Calculated properties

α-cristobalite SiO2(101) with 4.9 F per nm², etch step (*O)2SiF2 + F(g) → (*O)SiF3 + *O• (F• breaking the Si-O back bond, from the Si side; once the site has reacted with 1 HF), 1.63 nm² cell; HSE06-D3(BJ)//r2SCAN+rVV10 (remark: not checked against measurements); adsorption energy E_ads prior to reaction, with negative values for exothermic adsorption: -0.03 eV; reaction energy ΔE_r from the isolated reactants to the product: -0.59 eV; ΔE (separated reactants → product, best site): -0.86 eV
monoclinic HfO2 (P21/c, monoclinic), W at an interstitial site, charge -3, spin 1/2, about C1 symmetry, nucleus: W with 4 O at 2.09 to 2.23 Å and 6 Hf at 2.57 to 2.75 Å, part of the defect and with the most spin; PBEsol on HSE06 geometries (remark: transition-metal guests' couplings missed their lab check; this charge is never the stable one; the orbital term is left out, and may be large; the isotropic part lacks core polarization); dipolar hyperfine constant T(¹⁸³W) (A∥ = A_iso + 2T): 23.7 MHz
bare Ru(0001) versus amorphous SiO2 with 4.1 OH per nm², initial uptake of bis(2,4-dimethylpentadienyl)ruthenium after the inhibitor aniline (100 Pa; a layer with a one-molecule gap in each cell wherever it stays), precursor at 10 Pa; transition-state theory on optB88-vdW//r2SCAN+rVV10 (no better than guessing on published processes) (remark: r2SCAN+rVV10 missed its lab check on sticking probabilities; first steps on ideal surfaces, not a film's selectivity; one patch of a glass that a learned potential made; the slab has a lower form; this approach missed its lab check on selectivity; uptake on Ru(0001) may be too high; uptake on SiO2 is rough); log10(R_Ru(0001)/R_SiO2) for uptake at 250 °C: 4.6; log10(R_Ru(0001)/R_SiO2) for uptake at 350 °C: 4.3
Ru(0001) (clean surface), reaction HfCp(NMe2)3 → C11H22HfN3* + H* (by C-H scission; HfCp(NMe2)3 = (cyclopentadienyl)tris(dimethylamido)hafnium) at a full inhibitor layer of thiophene (bound by thiophene → C4H4S*; 2.5 per nm²), less one molecule per cell,, 10 Pa gas pressure, 1.57 nm² cell; transition-state theory on r2SCAN+rVV10 (remark: not checked against measurements; assumes that the H is carried off; with estimated vibrations); log10 of net reaction events per site per second at 150 °C, disregarding competing reactions: 4.1; log10 of net reaction events per site per second at 250 °C, disregarding competing reactions: 3.0; log10 of net reaction events per site per second at 350 °C, disregarding competing reactions: 1.5
gas-phase dissociative attachment (e + Pb(OH) → OH + Pb⁻); CCSD(T)//ωB97X-D3(BJ) (remark: not checked against measurements); thermodynamic energy threshold E_thr at 0 K: 2.32 eV
low-density non-crystalline InGaZnO4 (mass density 5.53 g/cm³), O atom (neighbours Ga at 1.84 Å (which has 4 O), Ga at 1.86 Å (4 O), Zn at 2.22 Å (5 O)), defect-free, melt-quenched sample 1, broadened by 1 eV, energy scale aligned to the experimental peak of ZnO; LAK with a full core hole on r2SCAN geometries (remark: such values missed their lab check; a learned potential made the glass); X-ray absorption onset E_onset at the O K edge (0.25 Mb criterion): 532.32 eV; absorption-weighted mean photon energy ⟨E⟩ at the O K edge from 528 to 548 eV: 538.41 eV; photon energy of the 1st of 3 absorption maxima at the oxygen K edge: 534.9 eV; O K-edge XAS peak position (peak 2 of 3): 540.0 eV; energy of the 3rd of 3 peaks in the O K-edge XAS spectrum: 546.1 eV
Si_Ti substitutional defect in the TiN(001)/m-HfO2(010)/TiN(001) heterostructure with 3.7 O/nm² in excess, electrode surface layer at interface 1, local coordination 5×N + 1×O, areal concentration 9.4×10¹³ cm⁻²; r2SCAN (remark: one site in one model; only its sign was checked against measurements); electron barrier shift (positive for an increase in effective work function): -0.07 eV
polar orthorhombic (Pca21) ZrO2 with La on 12.5% of the cation sites and F on 6.25% of the anion sites, unstressed, one Zr28La4O60F4 SQS, uniform polarization inversion, SA-type oxygen displacement across the cation planes, Pbcm structure on the path; PBEsol (remark: the same calculation in r2SCAN+rVV10 missed its lab check; real films switch at far lower fields); forward-switching intrinsic E_c, from the steepest gradient of the energy–polarization path: 14.5 MV/cm; theoretical intrinsic coercivity from the steepest slope of the polarization-reversal path, backward: 13.0 MV/cm